Calculated properties

Crystal, Symmetry, Functional, Remark, Highest zone-center phonon [cm⁻¹]
NaI·2H2O, "P-1, No. 2", r²SCAN+rVV10, without LO-TO splitting, 3636